Calculated properties

In-Ga-Zn oxide (amorphous, 2:1:3 metal atomic ratio), O atom (bonded to 1 In and 3 Zn; 2.84 Å from the defect) at an O vacancy holding one H (charge -1; as H on metal; the missing O was bonded to 2 In and 2 Zn; nearest metals Zn at 1.5 Å, In at 1.7 Å, Zn at 2.1 Å, In at 2.5 Å and In at 3.5 Å) by r2SCAN (remark: such values missed their lab check; a learned potential made the glass; it may ionize in a larger cell; metals trap two of the electrons, and in HSE06 such forms are almost never as stable as charge +1) → quadrupole coupling C_Q of ¹⁷O 2.17 MHz, field-gradient asymmetry η 0.63
non-polar orthorhombic (Pbcn) Hf0.5Zr0.5O2, clamped to the polar phase's (101) plane at +2% biaxial strain, in its own lowest orientation, one quasi-random Hf16Zr16O64 cell by r2SCAN+rVV10 → mean Bader charge of Hf 2.74 e, mean Bader charge of Zr 2.70 e, mean Bader charge of O -1.36 e
aqueous cleavage of the Si-O bond of Si(OH)-O at a corner of the cage Si4O6, whose other corners bear H (a cluster model of SiO2) by water (helped by H3PO4), 3 further explicit waters, etchant at 1 mol/L, associative path by LC-ωPBE-D3(BJ)/SMD//B3LYP-D4 (remark: this method missed its lab check) → Gibbs energy barrier at 25 °C (largest rise from the reactants or any minimum reached first) 56.0 kJ/mol, log10 of the Eyring rate per bond in s⁻¹ (25 °C, 1 mol/L of etchant) 3.0
RhAl (Pm-3m), Sb migration by the vacancy mechanism, on Al's site, paired with a vacancy of Al by optB86b-vdW on r2SCAN geometries (remark: not checked against measurements) → solute-vacancy binding energy (positive if they attract) 0.65 eV
the reaction Hf(cyclo[C(CH2)CHCHCHCH])(CH3O)(MeCp)(CH3)* → Hf(CH3O)(MeCp)(CH3)* + cyclo[C(CH2)CHCHCHCH]* on Hf/N-terminated HfN(100) by rev-vdW-DF2 (remark: this method missed its lab check; an adsorbate's ring lies on the surface, and has nearly left its metal; the saddle has no imaginary mode on a rigid slab) → activation barrier from the adsorbed reactant 0.42 eV
In-Zn-O in the amorphous phase (In:Zn at. ratio 2:1), In atom (bonded to 5 O; to 6 O without the defect; 2.96 Å from the defect) at interstitial H (charge +1; as a hydroxyl; nearest metals Zn at 2.5 Å, In at 2.6 Å, In at 2.6 Å, Zn at 2.7 Å and In at 2.8 Å) by LAK on r2SCAN geometries (remark: such values missed their lab check, which had only other elements; a learned potential made the glass) → quadrupole coupling C_Q of ¹¹⁵In 262 MHz
H interstitial in amorphous In-Si-Zn-O (In:Si:Zn = 3:1:2), 145-atom sample no. 4, Fermi level at the conduction band minimum, against ½H2 by DD-PBE0 (remark: a learned potential made the glass; not checked against measurements) → formation energy at the most stable site (charge +1) -0.51 eV, formation energy at the most stable site (charge -1, counting only the hydride at -1) 0.02 eV
Al3Pt2 (P-3m1), unsupported nanowire of diameter 0.97 nm with its axis along [0001], made, 24 atoms per repeat, as Al14Pt10 by PBEsol on rescaled r2SCAN geometries → density of states at the Fermi level 0.375 states/(eV atom)